According to rev-vdW-DF2 on r2SCAN+rVV10 geometries, one Ta atom on free-standing monolayer 1T-SnS2 with two S vacancies, one in each face and as close as they can be (remark: not checked against measurements; a lower state that displaces an atom of the sheet isn't counted) has a barrier to pass through the sheet from its deepest site of 0.81 eV. At the r2SCAN level, a Ga atom (neighbours O at 1.89, 1.97, 1.98 and 2.04 Å; H at 1.57 Å; nearest metal Zn at 2.67 Å; 1.57 Å from the defect) at interstitial H (charge -1; as H on metal; nearest metals Ga at 1.6 Å, In at 2.5 Å, In at 2.8 Å, In at 3.1 Å and Ga at 3.2 Å) in InGaZnO4 with an amorphous structure (remark: such values missed their lab check; a learned potential made the glass; usually not the lowest form at this charge) shows a quadrupole coupling C_Q of ⁷¹Ga of -27.6 MHz and a field-gradient asymmetry η of 0.55.